Simulation summary

Compound  Space group  System  Functional  Remark  Result
AgSbSe  Pnma  +0.8% uniaxial strain along [001]  DFT-r2SCAN  -  energy relative to the unstrained cell 0.147 meV/atom; uniaxial stress, positive in tension 0.199 GPa
RuAl2  I4/mmm  +0.5% uniaxial strain along [001]  SG4  -  energy relative to the unstrained cell 0.215 meV/atom; uniaxial stress, positive in tension 1.071 GPa
PtPd₄Ag₃Au  No. 44  +3.38% shear strain between [001] and [100]  EAM (force field)  -  energy relative to the unstrained cell 3.501 meV/atom; shear stress 2.131 GPa
SrLaPt2P2  P-3m1  -1% biaxial strain in the (0001) plane  PET-OMat-S (machine-learned potential)  -  energy relative to the unstrained cell 3.215 meV/atom; mean in-plane stress, positive in tension -2.451 GPa
Sn2GeSi  R-3m  +2.4% biaxial strain in the (11-20) plane  DFT-PBEsol  doubtful  energy relative to the unstrained cell 10.03 meV/atom
IrPt₄Ag₃  No. 156  +1.5% biaxial strain in the (0001) plane  PET-OMat-S (machine-learned potential)  -  energy relative to the unstrained cell 6.674 meV/atom; mean in-plane stress, positive in tension 4.166 GPa
AlAsO₄  No. 20  -2% biaxial strain in the (001) plane  SevenNet-l3i5 (machine-learned potential)  -  energy relative to the unstrained cell 1.763 meV/atom; mean in-plane stress, positive in tension -0.880 GPa
Co₂Cu₅Ni₅  No. 12  +0.75% biaxial strain in the (001) plane  PET-OMat-S (machine-learned potential)  -  energy relative to the unstrained cell 0.723 meV/atom; mean in-plane stress, positive in tension 1.353 GPa